{"compound": "Zn4Te2SeS", "space_group": "P-42m", "system": "Te_S⁰ center, 32-atom cell, from the pure elements", "method": "PBE+D3(BJ)", "remark": "doubtful: it includes the strain energy of another functional's geometry", "formation energy [eV]": 1.01}
{"compound": "SnGe2SiO8", "space_group": "C2/m", "system": "Sn_Ge⁰ center, 36-atom cell, from the pure elements", "method": "MACE-MPA-0 (machine-learned potential)", "formation energy [eV]": 0.29}
{"compound": "WMoS2Se2", "space_group": "P-6m2", "system": "V_Mo⁰ center, under -1.5% of biaxial strain in the (0001) plane (on the ordered crystal's own axes), 24-atom cell, from the pure elements", "method": "optB88-vdW", "remark": "doubtful: it includes the strain energy of another functional's geometry", "formation energy [eV]": 4.23}
{"compound": "Ge7Si5", "space_group": "P1", "system": "neutral Ge vacancy (next to 2 Ge and 2 Si), 36-atom cell, Ge-rich", "method": "PBE", "remark": "doubtful: it includes the strain energy of another functional's geometry", "formation energy [eV]": 2.67}
{"compound": "t-ZrO2", "system": "V_O⁰ center, 24-atom cell, Zr-rich", "method": "PET-OMat-S (machine-learned potential)", "formation energy [eV]": 0.77}
{"compound": "β-Ge3N4", "system": "H_i⁰ center, 28-atom cell, N-rich", "method": "PBE", "formation energy [eV]": 1.73}
{"compound": "W4SeTe7", "space_group": "Pm", "system": "H_i⁰ center, 24-atom cell, from the pure elements", "method": "optB88-vdW", "remark": "doubtful: it includes the strain energy of another functional's geometry", "formation energy [eV]": 0.59}
{"compound": "Al3GaO6", "space_group": "R3", "system": "V_Al⁰ center (site 3 of 3), 40-atom cell, from the pure elements", "method": "r2SCAN", "remark": "doubtful: it includes the strain energy of another functional's geometry", "formation energy [eV]": 13.01}
{"compound": "H4PF", "space_group": "P6_3mc", "system": "V_F⁰ center, 36-atom cell, from the pure elements", "method": "PBE+D3", "remark": "doubtful: it includes the strain energy of another functional's geometry", "formation energy [eV]": 5.38}
{"compound": "NbSiC2", "space_group": "P6_3mc", "system": "H_i⁰ center, 32-atom cell, from the pure elements", "method": "revPBE", "remark": "doubtful: it includes the strain energy of another functional's geometry", "formation energy [eV]": -0.01}
{"compound": "β-Si3N4", "space_group": "P6_3/m", "system": "V_Si⁰ center, 28-atom cell, N-rich", "method": "MACE-MPA-0 (machine-learned potential)", "formation energy [eV]": 8.89}
{"compound": "GeSiO4", "space_group": "P21/c", "system": "neutral Ge-on-Si antisite, 36-atom cell, from the pure elements", "method": "PBE+D3(BJ)", "remark": "doubtful: it includes the strain energy of another functional's geometry", "formation energy [eV]": 3.32}